Relaxed structures from a DFT study of these cases:
- N on Si's site with added H near the interface of nitrided SiO2 on Si(001)
- N on Si's site near the interface of nitrided SiO2 on Si(001)

They can include metastable forms and reference structures, such as a clean host or a free molecule. Learned potentials proposed many of the starting structures, and made any amorphous part.

A periodic cell (H5N10O79Si168, charge -3), relaxed in HSE06:
262
Lattice="12.1738 0 0 0 12.1738 0 0.1774 0.0424 29.7856" pbc="T T T"
O 0.731 5.736 0.155
O 4.882 9.846 0.176
O 7.221 2.591 0.311
Si 10.713 11.724 0.344
Si 1.629 0.287 0.385
Si 8.767 3.043 0.59
O 1.288 3.372 0.641
Si 4.016 5.371 0.585
Si 10.775 7.882 0.617
Si 6.377 10.366 0.624
Si 5.792 1.915 0.69
Si 8.507 6.992 0.744
Si 3.435 9.277 0.729
Si 0.06 6.327 1.58
Si 9.794 1.253 1.754
Si 1.408 2.194 1.775
Si 10.938 9.877 1.823
Si 4.854 3.658 1.927
Si 8.605 4.964 1.904
Si 3.745 7.289 1.891
Si 7.347 8.637 1.911
Si 6.106 0.034 2.019
Si 2.423 10.926 1.972
Si 11.637 1.842 3.121
Si 10.546 5.449 3.11
Si 1.821 6.757 3.136
Si 8.026 0.617 3.237
Si 6.734 4.328 3.217
Si 3.072 2.969 3.271
Si 5.55 7.918 3.252
Si 9.157 9.285 3.256
Si 0.591 10.306 3.253
Si 4.234 11.643 3.312
Si 12.199 0.025 4.54
Si 7.372 2.479 4.546
Si 11.038 3.652 4.539
Si 2.414 4.884 4.498
Si 9.835 7.329 4.457
Si 6.129 6.108 4.619
Si 1.226 8.507 4.598
Si 4.883 9.759 4.576
Si 3.688 1.244 4.708
Si 8.562 11.025 4.677
Si 9.191 3.086 5.912
Si 0.643 4.281 5.929
Si 4.247 5.491 5.897
Si 8.004 6.728 5.888
Si 11.573 7.919 5.933
Si 3.063 9.138 5.932
Si 1.817 0.623 5.97
Si 5.562 1.868 5.962
Si 6.7 10.381 5.951
Si 10.416 11.613 5.972
Si 6.115 0.027 7.314
Si 9.785 1.266 7.298
Si 1.235 2.47 7.31
Si 4.887 3.691 7.291
Si 8.573 4.913 7.282
Si 12.19 6.105 7.293
Si 3.654 7.308 7.283
Si 7.34 8.538 7.269
Si 10.991 9.752 7.3
Si 2.444 10.957 7.295
Si 7.96 0.624 8.645
Si 6.72 4.316 8.635
Si 5.495 7.925 8.618
Si 4.27 11.595 8.64
Si 11.587 1.875 8.676
Si 3.062 3.078 8.663
Si 10.376 5.525 8.668
Si 1.836 6.714 8.664
Si 9.149 9.154 8.651
Si 0.639 10.338 8.666
Si 3.642 1.232 10.001
Si 7.327 2.456 9.966
Si 10.995 3.716 10.026
Si 2.462 4.908 10.043
Si 6.086 6.128 10.015
Si 9.76 7.351 10.042
Si 4.855 9.748 9.982
Si 8.543 10.969 10.023
Si 12.207 12.186 9.991
Si 1.226 8.523 10.052
Si 5.483 1.862 11.304
Si 9.14 3.101 11.322
Si 6.678 10.341 11.34
Si 1.825 0.627 11.385
Si 0.638 4.303 11.405
Si 4.28 5.544 11.418
Si 7.907 6.735 11.373
Si 11.582 7.928 11.44
Si 3.059 9.128 11.4
Si 10.394 11.578 11.354
Si 9.825 1.284 12.631
Si 6.024 12.181 12.637
Si 1.318 2.476 12.73
Si 4.844 3.642 12.691
Si 8.482 4.889 12.714
Si 2.382 10.947 12.749
Si 12.225 6.116 12.806
Si 3.59 7.342 12.828
Si 7.269 8.54 12.757
Si 10.984 9.792 12.792
Si 7.925 0.667 13.818
Si 11.627 1.907 14.043
Si 10.32 5.437 14.046
Si 3.041 3.296 14.107
Si 6.66 4.227 14.076
Si 9.105 9.185 14.083
Si 4.212 11.568 14.062
Si 1.875 6.527 14.242
Si 5.463 7.936 14.184
Si 0.599 10.399 14.247
Si 3.711 1.328 15.279
Si 7.382 2.361 15.322
Si 9.665 7.265 15.339
Si 8.511 11.151 15.273
Si 12.213 0.169 15.543
Si 11.049 3.715 15.477
Si 5.937 5.962 15.495
Si 1.167 8.463 15.509
Si 4.897 9.845 15.549
N 12.234 4.411 16.384
Si 5.707 1.272 16.543
Si 10.11 0.047 16.644
Si 9.359 2.463 16.605
Si 6.586 11.211 16.64
Si 7.785 6.893 16.684
Si 1.945 1.013 16.783
O 2.8 4.731 16.779
Si 11.336 8.041 16.775
Si 3.124 8.827 16.823
H 10.78 9.422 16.932
Si 4.047 5.731 16.964
O 7.141 8.421 17
O 3.594 7.287 17.1
Si 1.367 4.072 17.302
O 1.667 2.447 17.517
H 5.561 1.817 17.922
O 2.402 12.112 17.959
O 8.952 3.215 18.069
N 9.975 11.347 18.195
O 0.452 10.474 18.336
N 7.2 10.783 18.3
O 4.549 5.381 18.482
Si 7.047 9.081 18.484
N 3.019 9.461 18.481
Si 1.983 10.797 18.787
Si 8.438 6.654 18.97
Si 8.485 11.652 19.034
Si 11.257 7.38 19.088
O 5.604 8.75 19.104
Si 11.214 10.533 19.117
O 8.193 1.075 19.288
O 8.183 8.261 19.331
Si 1.02 5.065 19.399
O 0.503 6.648 19.44
Si 8.377 2.681 19.474
N 10 6.163 19.593
O 7.239 5.845 19.677
Si 4.104 8.786 19.661
O 6.926 3.281 19.947
Si 3.922 5.684 19.939
N 11.035 8.945 19.963
O 11.959 4.3 20.19
O 2.453 5.056 20.225
O 3.775 7.285 20.175
O 11.359 11.641 20.327
O 1.971 11.08 20.391
Si 6.614 4.725 20.628
Si 10.452 4.759 20.597
O 8.772 11.123 20.556
N 9.444 3.267 20.741
O 5.041 4.976 20.893
O 4.092 9.747 20.985
Si 10.108 11.631 21.345
Si 2.911 10.642 21.62
Si 10.779 8.974 21.685
O 9.871 0.853 22.04
O 7.423 4.923 22.032
Si 9.366 2.363 22.241
O 10.579 5.289 22.161
O 9.473 8.161 22.199
O 10.503 10.448 22.348
O 3.433 12.001 22.329
O 12.073 8.463 22.535
O 2.167 9.752 22.741
O 7.914 2.194 23.008
O 5.844 0.54 23.054
O 10.434 2.968 23.285
Si 7.116 5.629 23.438
Si 11.032 4.452 23.465
O 5.517 5.593 23.529
Si 4.318 0.338 23.557
O 0.465 4.408 23.608
O 7.558 7.176 23.597
Si 0.945 9.129 23.569
Si 8.843 8.165 23.695
Si 7.012 1.225 23.95
O 2.946 5.245 24.005
O 3.868 1.777 24.181
O 8.439 9.631 24.297
O 0.354 10.294 24.516
O 7.893 0.036 24.555
O 7.791 4.745 24.614
H 9.817 7.589 24.616
O 1.413 7.952 24.577
Si 1.613 4.646 24.701
Si 4.412 5.446 24.654
O 4.219 11.399 24.735
O 10.386 5.012 24.841
Si 8.741 10.985 25.144
O 10.287 11.464 25.077
O 6.216 1.966 25.202
Si 4.665 2.467 25.441
O 4.7 4.087 25.491
O 4.521 6.794 25.542
O 1.924 3.317 25.556
Si 9.03 4.628 25.646
Si 11.663 10.918 25.711
O 1.138 5.676 25.826
Si 0.92 7.244 25.942
O 5.4 9.391 25.91
Si 4.397 10.659 26.142
O 9.124 3.146 26.283
O 11.53 7.413 26.264
Si 5.295 7.864 26.481
O 0.351 12.039 26.484
O 3.018 10.006 26.702
O 8.378 10.774 26.706
O 8.795 5.663 26.846
O 6.766 7.334 26.809
N 3.811 2.063 26.909
O 11.271 9.862 26.859
Si 2.316 2.936 27.08
O 1.738 7.794 27.207
O 9.234 8.197 27.245
Si 10.831 8.399 27.328
O 4.861 11.76 27.252
O 10.827 1.491 27.498
Si 8.185 6.998 27.489
Si 9.428 2.266 27.615
O 1.183 1.996 27.696
Si 2.9 8.75 27.729
Si 12.266 0.829 27.765
H 7.298 1.358 27.846
O 4.33 7.973 27.778
N 8.261 1.05 27.862
Si 4.227 0.857 28.061
O 2.335 4.232 28.072
Si 8.464 11.548 28.129
O 11.346 8.126 28.815
O 9.553 3.303 28.866
O 9.888 11.329 28.893
O 2.961 0.434 28.979
O 5.363 1.48 29.024
O 7.321 10.858 29.041
O 7.974 6.782 29.057
H 5.081 5.613 29.195
O 2.588 9.199 29.23
N 0.231 0.105 29.346
Si 2.081 4.679 29.634

A periodic cell (H6N10O79Si168, charge -2), relaxed in r2SCAN:
263
Lattice="12.1738 0 0 0 12.1738 0 0.1774 0.0424 29.7856" pbc="T T T"
O 0.737 5.76 0.128
O 4.865 9.85 0.164
O 7.217 2.594 0.3
Si 10.699 11.719 0.335
Si 1.62 0.287 0.375
Si 8.766 3.047 0.568
O 1.286 3.397 0.63
Si 4.027 5.378 0.553
Si 10.769 7.882 0.596
Si 6.364 10.365 0.612
Si 5.785 1.917 0.672
Si 8.488 7.001 0.729
Si 3.418 9.28 0.721
Si 0.068 6.334 1.561
Si 9.791 1.255 1.738
Si 1.409 2.207 1.753
Si 10.942 9.875 1.81
Si 4.851 3.662 1.906
Si 8.607 4.968 1.885
Si 3.752 7.289 1.871
Si 7.347 8.644 1.908
Si 6.106 0.037 2.003
Si 2.422 10.933 1.969
Si 11.641 1.84 3.106
Si 10.554 5.439 3.094
Si 1.834 6.751 3.121
Si 8.026 0.616 3.225
Si 6.736 4.324 3.199
Si 5.553 7.915 3.243
Si 0.594 10.302 3.246
Si 3.075 2.969 3.255
Si 9.165 9.284 3.25
Si 4.242 11.641 3.304
Si 0.035 0.024 4.534
Si 7.378 2.479 4.538
Si 11.048 3.647 4.53
Si 2.421 4.88 4.491
Si 9.851 7.324 4.451
Si 6.139 6.101 4.603
Si 1.244 8.501 4.584
Si 4.895 9.756 4.571
Si 3.697 1.245 4.694
Si 8.577 11.026 4.666
Si 9.202 3.079 5.906
Si 0.653 4.275 5.923
Si 4.26 5.486 5.887
Si 8.018 6.714 5.872
Si 11.597 7.911 5.923
Si 3.078 9.13 5.923
Si 6.721 10.372 5.943
Si 1.832 0.619 5.962
Si 5.572 1.863 5.951
Si 10.43 11.61 5.965
Si 6.138 0.022 7.301
Si 9.805 1.262 7.297
Si 1.25 2.465 7.306
Si 4.904 3.688 7.283
Si 8.593 4.91 7.28
Si 12.21 6.097 7.291
Si 3.674 7.301 7.278
Si 7.366 8.521 7.259
Si 11.014 9.746 7.288
Si 2.466 10.949 7.286
Si 7.983 0.607 8.637
Si 6.735 4.314 8.632
Si 5.518 7.915 8.614
Si 9.181 9.124 8.637
Si 4.3 11.576 8.63
Si 11.609 1.871 8.681
Si 3.082 3.071 8.659
Si 10.4 5.519 8.672
Si 1.86 6.705 8.662
Si 0.665 10.326 8.659
Si 7.364 2.451 9.949
Si 3.67 1.216 9.982
Si 11.023 3.714 10.036
Si 2.49 4.9 10.045
Si 6.113 6.129 10.024
Si 1.252 8.514 10.049
Si 4.888 9.738 9.983
Si 8.565 10.932 9.993
Si 12.227 12.169 9.982
Si 9.804 7.341 10.059
Si 5.529 1.819 11.274
Si 9.164 3.095 11.326
Si 6.724 10.309 11.338
Si 10.409 11.525 11.32
Si 1.86 0.596 11.366
Si 0.666 4.319 11.422
Si 4.299 5.555 11.429
Si 7.942 6.73 11.38
Si 3.086 9.114 11.392
Si 11.634 7.914 11.467
Si 9.813 1.22 12.568
Si 4.979 3.639 12.633
Si 6.074 12.149 12.63
Si 1.272 2.434 12.7
Si 8.523 4.893 12.725
Si 7.31 8.522 12.784
Si 11.013 9.783 12.806
Si 2.402 10.924 12.751
Si 0.119 6.12 12.866
Si 3.615 7.357 12.862
Si 7.957 0.654 13.828
Si 3.198 2.957 13.947
Si 11.583 1.811 13.985
Si 4.274 11.474 14.029
Si 6.712 4.251 14.109
Si 10.355 5.455 14.059
Si 9.148 9.171 14.117
Si 5.502 7.907 14.207
Si 1.927 6.584 14.34
Si 0.616 10.421 14.269
H 2.934 4.188 14.734
Si 3.84 1.176 15.319
Si 7.501 2.392 15.323
Si 11.185 3.673 15.343
Si 8.566 11.152 15.291
Si 9.676 7.244 15.396
Si 5.852 5.922 15.546
Si 1.157 8.502 15.546
Si 12.259 0.197 15.576
Si 4.935 9.804 15.578
N 0.535 4.159 15.736
Si 5.835 1.289 16.562
Si 9.493 2.52 16.633
Si 6.633 11.211 16.648
Si 10.154 0.08 16.675
Si 7.747 6.875 16.699
Si 2.04 1.053 16.79
Si 3.72 5.61 16.849
Si 3.119 8.801 16.842
Si 1.701 4.142 16.886
Si 11.346 8.032 16.859
O 7.15 8.429 17.003
H 10.761 9.4 16.999
O 3.521 7.242 17.129
O 1.99 2.57 17.419
H 5.605 1.832 17.929
O 2.4 12.164 18.007
O 9.037 3.257 18.091
O 1.124 4.951 18.197
N 9.985 11.391 18.222
N 7.217 10.799 18.314
O 4.165 5.194 18.414
O 0.439 10.518 18.363
Si 7.05 9.098 18.49
N 3.011 9.476 18.481
Si 1.982 10.817 18.801
Si 8.407 6.676 18.984
O 5.598 8.767 19.087
Si 8.488 11.685 19.056
Si 11.209 7.468 19.224
Si 11.214 10.605 19.171
O 8.198 1.114 19.275
O 8.186 8.29 19.342
Si 8.399 2.718 19.476
Si 0.946 5.296 19.734
O 7.156 5.906 19.653
N 9.955 6.206 19.654
Si 4.099 8.782 19.652
O 0.417 6.842 19.845
O 6.933 3.323 19.888
Si 3.83 5.649 19.924
N 10.975 9.045 20.021
O 3.775 7.262 20.106
O 11.92 4.385 20.354
O 1.962 11.075 20.406
O 11.35 11.717 20.377
O 2.38 5.122 20.469
Si 6.58 4.746 20.594
O 8.762 11.173 20.584
Si 10.381 4.821 20.689
N 9.419 3.306 20.78
O 4.999 4.952 20.819
O 4.081 9.722 20.99
Si 10.089 11.687 21.392
Si 2.911 10.634 21.63
Si 10.743 9.037 21.745
O 7.39 4.949 21.997
O 9.832 0.901 22.091
O 9.436 8.203 22.217
Si 9.324 2.411 22.285
O 10.463 5.359 22.253
O 3.437 12.003 22.317
O 10.478 10.509 22.408
O 12.037 8.494 22.572
O 2.165 9.749 22.755
O 7.862 2.244 23.029
O 5.838 0.539 23.075
O 10.386 3.017 23.335
Si 7.083 5.638 23.417
Si 10.986 4.5 23.522
O 5.484 5.559 23.51
Si 4.301 0.353 23.555
O 0.424 4.457 23.603
O 7.491 7.198 23.575
Si 0.945 9.131 23.589
Si 8.788 8.172 23.706
Si 6.993 1.244 23.974
O 2.916 5.241 23.998
O 3.856 1.804 24.163
O 8.408 9.646 24.302
O 7.905 0.07 24.566
O 7.791 4.767 24.588
Si 4.382 5.447 24.647
H 9.739 7.564 24.631
O 1.427 7.937 24.572
O 0.366 10.29 24.55
Si 1.581 4.653 24.7
O 4.171 11.424 24.74
O 10.385 5.035 24.926
Si 8.735 10.999 25.145
O 10.287 11.469 25.088
O 6.195 1.975 25.231
Si 4.641 2.479 25.442
O 1.877 3.307 25.543
O 4.668 4.101 25.51
O 4.494 6.809 25.516
Si 8.995 4.634 25.662
Si 11.662 10.925 25.729
O 1.122 5.673 25.844
Si 0.908 7.245 25.938
O 5.37 9.404 25.887
Si 4.369 10.67 26.137
O 11.511 7.44 26.225
O 9.072 3.135 26.268
Si 5.267 7.876 26.461
O 0.36 12.053 26.487
O 2.988 10.021 26.705
O 8.364 10.765 26.702
O 6.743 7.352 26.783
N 3.776 2.056 26.898
O 8.736 5.648 26.877
O 11.259 9.882 26.89
Si 2.288 2.94 27.068
O 1.708 7.799 27.215
O 9.217 8.198 27.237
Si 10.816 8.404 27.313
O 4.861 11.759 27.25
O 10.802 1.479 27.485
Si 8.15 7.012 27.483
Si 9.402 2.259 27.597
O 1.155 2.021 27.723
Si 2.874 8.758 27.727
Si 12.251 0.839 27.764
H 7.27 1.345 27.803
O 4.308 7.983 27.767
N 8.236 1.044 27.858
Si 4.211 0.856 28.048
O 2.331 4.25 28.046
Si 8.445 11.543 28.121
O 9.546 3.306 28.843
O 11.342 8.096 28.794
O 9.868 11.321 28.891
O 2.948 0.42 28.967
O 5.35 1.488 29.008
O 7.298 10.845 29.023
O 7.924 6.816 29.056
H 5.103 5.614 29.168
O 2.56 9.203 29.233
N 0.217 0.103 29.344
Si 2.086 4.696 29.606

A periodic cell (H6N10O79Si168, charge -1, net moment 1 μB), relaxed in r2SCAN:
263
Lattice="12.1738 0 0 0 12.1738 0 0.1774 0.0424 29.7856" pbc="T T T"
O 0.737 5.759 0.129
O 4.865 9.844 0.168
O 7.217 2.588 0.307
Si 10.7 11.714 0.334
Si 1.62 0.282 0.373
Si 8.766 3.041 0.569
O 1.283 3.398 0.636
Si 4.027 5.373 0.552
Si 10.767 7.876 0.591
Si 6.364 10.36 0.61
Si 5.784 1.91 0.672
Si 8.485 6.996 0.727
Si 3.417 9.275 0.719
Si 0.066 6.33 1.558
Si 9.791 1.248 1.738
Si 1.408 2.201 1.75
Si 10.939 9.868 1.808
Si 4.849 3.656 1.905
Si 8.604 4.962 1.885
Si 3.75 7.284 1.869
Si 7.345 8.638 1.907
Si 6.104 0.03 2.003
Si 2.42 10.927 1.968
Si 11.64 1.833 3.104
Si 10.55 5.433 3.092
Si 1.832 6.745 3.119
Si 8.024 0.608 3.222
Si 6.732 4.316 3.199
Si 5.55 7.908 3.239
Si 9.162 9.277 3.248
Si 0.591 10.294 3.243
Si 3.073 2.962 3.253
Si 4.239 11.634 3.301
Si 9.846 7.317 4.448
Si 0.031 0.016 4.53
Si 7.372 2.467 4.538
Si 11.043 3.64 4.525
Si 2.417 4.874 4.487
Si 6.135 6.095 4.6
Si 1.24 8.494 4.58
Si 4.89 9.748 4.566
Si 3.693 1.237 4.69
Si 8.573 11.018 4.662
Si 9.197 3.07 5.9
Si 0.649 4.267 5.917
Si 4.256 5.478 5.881
Si 8.012 6.708 5.868
Si 11.592 7.905 5.918
Si 3.073 9.123 5.918
Si 6.715 10.365 5.936
Si 1.828 0.612 5.956
Si 5.565 1.85 5.952
Si 10.426 11.601 5.959
Si 9.798 1.25 7.289
Si 1.244 2.457 7.299
Si 4.9 3.679 7.278
Si 8.585 4.901 7.272
Si 12.203 6.09 7.283
Si 3.669 7.294 7.27
Si 7.357 8.518 7.252
Si 11.009 9.738 7.283
Si 2.462 10.942 7.28
Si 6.13 12.18 7.303
Si 7.977 0.597 8.632
Si 3.077 3.058 8.65
Si 6.731 4.303 8.626
Si 5.51 7.908 8.608
Si 9.169 9.128 8.627
Si 4.289 11.559 8.635
Si 11.601 1.858 8.669
Si 10.391 5.512 8.66
Si 1.854 6.697 8.65
Si 0.659 10.323 8.65
Si 7.361 2.441 9.942
Si 3.668 1.208 9.978
Si 11.007 3.7 10.017
Si 2.483 4.891 10.028
Si 6.11 6.122 10.011
Si 9.774 7.336 10.035
Si 1.244 8.505 10.035
Si 4.881 9.719 9.994
Si 8.559 10.93 9.995
Si 12.22 12.162 9.977
Si 5.531 1.805 11.268
Si 9.157 3.087 11.321
Si 6.718 10.303 11.343
Si 10.403 11.533 11.323
Si 1.856 0.586 11.356
Si 0.658 4.291 11.389
Si 4.301 5.522 11.41
Si 7.927 6.726 11.377
Si 11.598 7.938 11.423
Si 3.064 9.1 11.401
Si 9.817 1.229 12.581
Si 4.989 3.624 12.627
Si 6.079 12.145 12.632
Si 1.272 2.423 12.69
Si 8.497 4.882 12.712
Si 12.181 6.094 12.773
Si 7.302 8.515 12.787
Si 10.993 9.782 12.8
Si 2.404 10.922 12.753
Si 3.654 7.323 12.854
Si 7.96 0.654 13.834
Si 3.2 2.952 13.925
Si 11.595 1.824 13.996
Si 4.277 11.476 14.031
Si 6.71 4.24 14.117
Si 10.312 5.447 14.053
Si 9.137 9.172 14.123
Si 1.755 6.771 14.169
Si 5.508 7.899 14.238
Si 0.603 10.428 14.248
H 2.942 4.174 14.724
Si 3.854 1.185 15.317
Si 7.523 2.393 15.332
Si 11.223 3.713 15.341
Si 8.567 11.156 15.301
Si 9.675 7.247 15.393
Si 12.258 0.193 15.573
Si 5.891 5.918 15.57
Si 1.121 8.547 15.608
Si 4.935 9.81 15.588
N 0.553 4.324 15.702
Si 5.848 1.297 16.57
Si 9.524 2.542 16.646
Si 10.161 0.084 16.684
Si 7.771 6.882 16.725
Si 6.638 11.216 16.662
Si 2.04 1.054 16.77
Si 1.706 4.189 16.869
Si 3.787 5.6 16.912
Si 11.317 8.03 16.883
Si 3.128 8.802 16.851
O 7.166 8.434 17.011
H 10.73 9.398 17.006
O 3.493 7.222 17.08
O 1.957 2.596 17.339
H 5.601 1.844 17.933
O 2.393 12.178 17.999
O 9.05 3.269 18.098
O 1.161 4.95 18.212
N 9.991 11.396 18.227
N 7.221 10.805 18.323
O 0.441 10.518 18.36
O 4.196 5.197 18.462
Si 7.054 9.105 18.5
N 3.011 9.476 18.48
Si 1.983 10.827 18.801
Si 8.41 6.684 19.014
O 5.593 8.769 19.072
Si 8.494 11.694 19.065
Si 11.208 7.472 19.247
Si 11.219 10.609 19.181
O 8.203 1.125 19.266
O 8.184 8.299 19.36
Si 8.407 2.728 19.484
Si 0.955 5.301 19.747
O 7.152 5.914 19.664
N 9.958 6.213 19.672
Si 4.103 8.795 19.663
O 0.426 6.847 19.841
O 6.94 3.335 19.89
Si 3.839 5.658 19.972
N 10.979 9.049 20.028
O 3.779 7.273 20.111
O 11.924 4.388 20.346
O 1.972 11.086 20.402
O 11.358 11.722 20.381
O 2.385 5.132 20.493
Si 6.591 4.751 20.615
O 8.771 11.183 20.589
Si 10.388 4.821 20.704
N 9.425 3.31 20.787
O 5.01 4.96 20.855
O 4.089 9.74 20.989
Si 10.099 11.694 21.402
Si 2.913 10.648 21.636
Si 10.748 9.041 21.759
O 7.408 4.955 22.008
O 9.842 0.911 22.092
O 9.44 8.208 22.222
Si 9.325 2.416 22.298
O 10.479 5.361 22.261
O 3.437 12.016 22.319
O 10.486 10.516 22.414
O 12.044 8.495 22.573
O 2.166 9.753 22.747
O 7.862 2.247 23.03
O 5.84 0.542 23.078
O 10.387 3.022 23.344
Si 7.093 5.64 23.432
Si 10.997 4.501 23.535
O 5.495 5.551 23.52
Si 4.304 0.359 23.562
O 0.435 4.452 23.602
O 7.493 7.203 23.577
Si 0.952 9.132 23.594
Si 8.79 8.175 23.713
Si 6.995 1.245 23.979
O 2.926 5.234 23.998
O 3.861 1.809 24.17
O 8.412 9.651 24.302
O 7.913 0.074 24.565
O 7.806 4.77 24.596
H 9.741 7.565 24.635
O 1.439 7.937 24.571
O 0.37 10.29 24.552
Si 1.591 4.648 24.702
Si 4.388 5.444 24.654
O 4.171 11.422 24.738
O 10.398 5.038 24.936
Si 8.739 11.002 25.148
O 10.292 11.469 25.091
O 6.2 1.975 25.237
Si 4.645 2.48 25.451
O 1.879 3.303 25.547
O 4.673 4.102 25.522
O 4.497 6.811 25.515
Si 9.008 4.635 25.673
Si 11.667 10.925 25.733
O 1.127 5.673 25.841
Si 0.915 7.244 25.937
O 5.375 9.403 25.886
Si 4.372 10.668 26.135
O 11.518 7.444 26.22
O 9.082 3.133 26.271
Si 5.273 7.876 26.461
O 0.366 12.053 26.488
O 2.99 10.018 26.703
O 8.365 10.764 26.703
O 6.749 7.348 26.776
N 3.779 2.054 26.904
O 8.747 5.646 26.889
O 11.264 9.883 26.895
Si 2.29 2.937 27.072
O 1.714 7.794 27.215
O 9.221 8.198 27.239
O 4.863 11.756 27.249
Si 10.82 8.403 27.311
O 10.805 1.474 27.491
Si 8.154 7.012 27.484
Si 9.405 2.255 27.6
O 1.159 2.018 27.733
Si 2.879 8.755 27.725
Si 12.254 0.836 27.766
H 7.272 1.343 27.795
O 4.314 7.983 27.768
N 8.237 1.042 27.86
Si 4.213 0.85 28.049
O 2.33 4.248 28.048
Si 8.445 11.541 28.122
O 9.547 3.302 28.848
O 11.346 8.091 28.793
O 9.867 11.317 28.894
O 2.95 0.411 28.97
O 5.351 1.479 29.011
O 7.298 10.843 29.025
O 7.919 6.819 29.057
H 5.107 5.611 29.171
O 2.561 9.2 29.231
N 0.218 0.096 29.346
Si 2.085 4.693 29.606
